Task: estimate the rev-vdW-DF2 result for C2H5(ads) on Ru(0001) at a preadsorbed TMM coverage of 2.9 nm⁻² (1.02 nm² cell, tmm: trimethylenemethane).
Answer: shortest bond from adsorbate C to surface Ru 2.19 Å, shortest bond from adsorbate H to surface Ru 1.96 Å, longest C-H bond length within the adsorbate 1.16 Å and C-C bond length within the adsorbate 1.53 Å